| Formula | Space group | System | Theory | Remark | Formation energy E$_{f}$ [eV] |
|---|---|---|---|---|---|
| TiNbMoSi6 | P2 | neutral Mo vacancy, 36-atom cell, from the pure elements | LAK | doubtful: it includes the strain energy of another functional's geometry | 3.88 |